Calculated properties

DFT (r2SCAN) run on amorphous InGaZnO4 quenched at 3 K/ps, O atom (bonded to 3 In and 1 Zn; 3.82 Å from the defect) at interstitial H (charge -1; as a hydroxyl; nearest metals In at 2.5 Å, Zn at 2.6 Å, In at 2.6 Å, Ga at 2.8 Å and Zn at 2.8 Å) (remark: not checked against measurements; a learned potential made the glass; it may ionize in a larger cell; metals trap two of the electrons, and in HSE06 such forms are almost never as stable as charge +1; without the cell's charged background, about 0.2 eV higher per unit of positive charge; with the core hole its sign may differ) finished: ΔE_B(O 1s, initial state) with respect to the pristine-film O average = -0.35 eV, O 1s binding energy shift without final-state effects, relative to the same atom in the absence of the defect = -0.24 eV